DFT results

Within r²SCAN, Ba5Pd2Sn in I4/mcm is found to have a total spin moment (SOC included) of 0.46 μB per formula unit. Within HSE, CsCuGeF6 in C2 is found to have a theoretical energy gap of 3.6 eV. Within r²SCAN, the calcium indium gallium fluoride Ca₂InGaF₈ in No. 10 is found to have an In 5s electron count per atom (filled states) of 1.8, a band center ε_5s − E_VBM of occupied In states of -1.54 eV, an In 5p electron count per atom (filled states) of 0.4, a band center ε_5p − E_VBM of occupied In states of -5.12 eV, a Ga 4s electron count per atom (filled states) of 0.4 and a band center ε_4s − E_VBM of occupied Ga states of -8.59 eV. AlGeSe₃ in No. 162 was studied in r²SCAN+rVV10, where its elastic modulus c11 equals 134 GPa, its elastic modulus c12 equals 35.9 GPa, its elastic modulus c13 equals 8.1 GPa, its elastic modulus c33 equals 32.0 GPa, its elastic modulus c44 equals 5.1 GPa and its elastic modulus c15 equals 2.4 GPa. the tin vanadium sulfide SnVS₂ in No. 166 was studied in HSE, where its theoretical energy gap equals 0.0 eV. Within r²SCAN, Ti₆AsN₄ in No. 63 is found to have an unscreened free-electron (Drude) plasma energy of 2.86 eV, a minimum unscreened plasma energy over polarizations of 2.48 eV, a lowest-energy plasmon of 16.15 eV, a plasmonic quality factor −ε1/ε2 at 633 nm of 0.32, a solar-weighted absorptance of an optically thick sample of 37 % and a light transmittance τv of a 10 nm layer of 24 %. Mg3NiCl8 in R-3m was studied in r²SCAN+U+rVV10, where its minimum nickel–chlorine bond distance d_min equals 2.43 angstrom and its minimum magnesium–chlorine bond distance d_min equals 2.48 angstrom. Within r²SCAN, the magnesium gold germanide Mg₃Au₄Ge in No. 166 is found to have an unscreened free-electron (Drude) plasma energy of 6.44 eV, a minimum unscreened plasma energy over polarizations of 5.97 eV, a lowest-energy plasmon of 11.57 eV, a plasmonic quality factor −ε1/ε2 at 633 nm of 0.78, a solar-weighted absorptance of an optically thick sample of 23 % and a light transmittance τv of a 10 nm layer of 14 %.